Simulation summary

* monoclinic Y2NiRuO6 (No. 14): r2SCAN+U b-axis hole effective mass 1.6 m_e, valence-band hole effective mass at an angle of 13° to the reciprocal axis c* 3.9 m_e, effective mass of holes at 13° to the a-axis 9.0 m_e
* AcGaZrO5 (C2/c): DFT (r2SCAN) hole effective mass at 3 degrees from the direction perpendicular to the bc plane 1.8 m_e, valence-band hole effective mass at an angle of 3° to c 3.2 m_e, b-axis hole effective mass 8.0 m_e
* tetragonal ordered BaTe0.5S0.5 (No. 123): r2SCAN+rVV10 mh (∥ ab) 0.54 m_e, m*h,∥c 1.2 m_e
* orthorhombic K3HoSi3O9 (No. 31): DFT (r2SCAN) b-axis hole effective mass 4.4 m_e, hole effective mass along [100] 9.5 m_e
* rhombohedral NaCd2Zn2P3 (No. 166): DFT (r2SCAN) mh (∥ ab) 0.41 m_e, m*h,∥c 35 m_e
* VMo2Se2S4 (P3m1): r2SCAN+rVV10 mh (∥ ab) 0.82 m_e, m*h,∥c 4.5 m_e
* K2HgGeTe4 (I-42m): r2SCAN+rVV10 mh (∥ ab) 0.71 m_e, m*h,∥c 1.0 m_e
* orthorhombic ordered Mg0.5Zn0.5Te (No. 26): r2SCAN+rVV10 hole effective mass along [100] 0.58 m_e, b-axis hole effective mass 1.2 m_e, m*h,∥c 1.5 m_e
* orthorhombic erbium cobaltite: r2SCAN+U hole effective mass along [100] 4.7 m_e, b-axis hole effective mass 6.0 m_e, m*h,∥c 8.8 m_e
* orthorhombic LiAc4PtO8 (No. 65): DFT (r2SCAN) hole effective mass along [100] 15 m_e, b-axis hole effective mass 16 m_e
* monoclinic K3Ca2WO6 (No. 12): r2SCAN+U b-axis hole effective mass 36 m_e, effective mass of holes at 5° to the a-axis 38 m_e
* TlHgIF2 (P21/m): r2SCAN+rVV10 valence-band hole effective mass at an angle of 16° to c 0.50 m_e, hole effective mass at 16 degrees from the direction perpendicular to the bc plane 1.4 m_e, b-axis hole effective mass 2.6 m_e
* monoclinic K3Sr2TaO6 (No. 12): DFT (r2SCAN) hole effective mass along [100] 3.2 m_e, b-axis hole effective mass 3.9 m_e, mh* (⊥ ab plane) 16 m_e
* rhombohedral Th3AmO8 (No. 166): DFT (r2SCAN) mh (∥ ab) 2.4 m_e
* monoclinic KSrTaS4 (No. 11): r2SCAN+rVV10 b-axis hole effective mass 0.54 m_e, effective mass of holes in the [10−1] direction 2.8 m_e, effective hole mass 13° away from the [101] direction 9.8 m_e
* rhombohedral SrZr4(AsO4)6 (No. 148): DFT (r2SCAN) mh (∥ ab) 37 m_e, m*h,∥c 21 m_e
* monoclinic PbU2S5 (No. 14): DFT (r2SCAN) effective mass of holes at 2° to the a-axis 1.6 m_e, valence-band hole effective mass at an angle of 2° to the reciprocal axis c* 46 m_e
* tetragonal NaAgMnI4 (No. 82): r2SCAN+U+rVV10 mh (∥ ab) 1.7 m_e, m*h,∥c 1.8 m_e
* monoclinic C5H4BrClCuN (No. 14): r2SCAN+rVV10 b-axis hole effective mass 1.7 m_e, effective hole mass 24° away from the [10−1] direction 46 m_e
* monoclinic RbRe2O2F9 (No. 13): r2SCAN+rVV10 hole effective mass along [100] 8.1 m_e
* monoclinic manganese selenite (No. 14): r2SCAN+U effective mass of holes at 3° to the a-axis 10 m_e, b-axis hole effective mass 43 m_e
* trigonal Tl3BiNp2O9 (No. 164): DFT (r2SCAN) mh (∥ ab) 3.7 m_e, m*h,∥c 1.2 m_e
* monoclinic CsCaTaS4 (No. 11): r2SCAN+rVV10 b-axis hole effective mass 0.56 m_e, effective mass of holes at 7° to the a-axis 5.6 m_e, valence-band hole effective mass at an angle of 7° to the reciprocal axis c* 21 m_e
* monoclinic Ba2CdSbP (No. 11): r2SCAN+rVV10 b-axis hole effective mass 0.11 m_e, valence-band hole effective mass at an angle of 5° to c 0.57 m_e, hole effective mass at 5 degrees from the direction perpendicular to the bc plane 1.7 m_e